{"compound": "AlAs", "system": "diffusion of interstitial sulfur, charge state -2", "method": "HSE06", "remark": "r2SCAN's value in the smaller cell, where this and the later corrections are taken, differs from the larger cell's by 0.24 eV", "3D migration barrier [eV]": 1.43}
{"compound": "MgO", "system": "vacancy-mediated lithium diffusion on the magnesium sublattice, charge state -3", "method": "r2SCAN", "remark": "The guest and the vacancy have formal charges of one sign, so they may repel, and be kept together only by the definition", "3D migration barrier [eV]": 1.45, "highest solute-jump saddle-point energy Esp [eV]": 0.94}
{"compound": "fluorite-type CaF2", "system": "diffusion of interstitial cobalt, charge state +1, unpaired electrons: 2", "method": "RPA+ on HSE06's orbitals", "remark": "r2SCAN's value in the smaller cell, where this and the later corrections are taken, differs from the larger cell's by 0.27 eV; this method missed its lab check", "3D migration barrier [eV]": 1.86}
{"compound": "GaP", "system": "He migration by the interstitial mechanism, zinc-blende, charge 0", "method": "RPA+ on HSE06's orbitals", "3D migration barrier [eV]": 0.78}
{"compound": "powellite (CaMoO4)", "system": "calcium vacancy hopping, ion charge: 2, path: the easiest", "method": "HSE06 on a learned potential's paths", "barrier height for migration [eV]": 1.81}
{"compound": "Ge", "system": "Cu migration by the interstitial mechanism, diamond-cubic, charge +1", "method": "RPA+ on r2SCAN's orbitals", "remark": "The lowest form's or the saddle's largest moves, in the smaller cell and then in HSE06, add up to over 0.8 Å, so HSE06's value is less sure; In this method r2SCAN's two structures are level within 0.03 eV, so they probably aren't its own minimum and saddle, and its own barrier may be higher", "3D migration barrier [eV]": 0.01}
{"compound": "3C-CSi", "system": "diffusion of interstitial helium, charge state 0", "method": "HSE06", "3D migration barrier [eV]": 1.57}
{"compound": "pyrochlore Gd2O7Ti2", "system": "oxygen vacancy hopping, ion charge: -2, path: the easiest", "method": "HSE06 on a learned potential's paths", "barrier height for migration [eV]": 0.38}